DFT results

SrAs2Se4 in P1
functional: r2SCAN+rVV10
electron effective mass m*: 0.35 mₑ

TiVCP in P6₃mc
functional: DFT-r2SCAN
plasma energy: 2.37 eV
root-mean-square Fermi velocity: 3.47 ×10⁵ m/s
product of electrical resistivity ρ and carrier mean free path λ: 31.6 ×10⁻¹⁶ Ω m²
lowest Drude plasma frequency: 2.29 eV
maximum Drude plasma frequency: 2.53 eV
product of resistivity and electron mean free path along the most favourable axis: 31.6 ×10⁻¹⁶ Ω m²

Cs₂Yb₂BiP in P4mm
functional: r2SCAN+rVV10
5p orbital population per Cs atom (occupied states): 5.9
normalized first moment of the occupied Cs 5p projected density of states about the VBM: -10.86 eV
5d orbital population per Yb atom (occupied states): 1.5
4f orbital population per Yb atom (occupied states): 13.9
normalized first moment of the occupied Yb 4f projected density of states about the VBM: -0.08 eV
6s orbital population per Bi atom (occupied states): 1.6

NaPuO(PO₄) in C2/c
functional: r2SCAN+U
opposite-spin valence band edge below the VBM: 1.30 eV
E_CBM(opposite spin) − E_CBM: 1.45 eV

Sr₃Pa₂PuP₆ in C2/m
functional: r2SCAN+rVV10
atomic volume: 25.7 Å3/atom

KCoFe₂Br₈ in P1
functional: r2SCAN+U+rVV10
effective mass of electrons at an angle of 7° to [11̄0]: 2.8 mₑ
effective mass of electrons at an angle of 7° to [110]: 15 mₑ

W2Cr3Mn in R-3m
functional: DFT-r2SCAN
net magnetic moment μ: 0.00 μB per atom

LaNi9Ge4 in I4/mcm
functional: DFT-r2SCAN
bandwidth of hyperbolic dispersion: 0.00 eV
absorptive part ε2 of the interband dielectric function averaged from 800 to 2500 nm: 42